Ba2Ca2Ag4AsP3 in No. 8 was studied in PET-MAD-S 1.6 (machine-learned potential), where its mean atomic volume equals 23.7 Å3/atom.